Calculated properties

At the HSE06+D3(BJ)//r2SCAN+rVV10 level, atomic Mo on a single HfS2 sheet (1T polytype, isolated adatom) (remark: the same calculation in r2SCAN+rVV10 missed its lab check on metal adatoms) shows an adsorption energy from the free atom (negative if bound) of -3.305 eV.
According to collision-limit rate theory on PBE0-D3(BJ)//ωB97X-D3(BJ), the vapor-phase conversion of NbCl5 and AlI3 into NbCl4I and AlClI2 by exchange of ligands (remark: not checked against measurements; no saddle was found, and the real rate may be far lower) has a log10 of an upper bound on the rate constant in cm³ molecule⁻¹ s⁻¹ (100 °C, high-pressure limit) of -9.8, a log10 of an upper bound on the rate constant in cm³ molecule⁻¹ s⁻¹ (200 °C, high-pressure limit) of -9.7, a log10 of an upper bound on the rate constant in cm³ molecule⁻¹ s⁻¹ (300 °C, high-pressure limit) of -9.7 and a log10 of an upper bound on the rate constant in cm³ molecule⁻¹ s⁻¹ (400 °C, high-pressure limit) of -9.7.
At the r2SCAN+rVV10 level, a freestanding (001)-oriented HfO2 thin film 6 cation layers thick, cut from the ferroelectric orthorhombic Pca2_1 phase (polar axis c, 1×2 cell, with 2 × (OH⁻ added on the positive face and H⁺ added on the negative face), doped with 1 N for O and 1 F for O per 52 Å² cell, dopants in the outermost cation layer at the polarization's negative face) (remark: not checked against measurements) shows a shortest distance from N to F of 3.00 Å and a mean change in the bond vectors far from the dopants of 0.01 Å.
At the r2SCAN+rVV10 level, the reaction Si* + HfCl4(g) → [1 Hf in Si's place]* + SiCl4(g) at a top Si atom (originally bonded to 4 O) on a-SiO2, 1.4 free OH per square nanometre (1.45 nm² surface cell) (remark: not checked against measurements; one patch of a glass that a learned potential made; the site is in a strained three-membered ring; the surface is metastable, as it has a lower form) shows a reaction energy of the conversion of 0.86 eV.